{"formula": "BiPt2SbSe2", "sg": "Pm", "xc": "BEEF-vdW", "energy of mixing ΔE_mix (reference states: PtSbSe and PtBiSe, both in space group Pmn21) [meV per atom]": 0.365}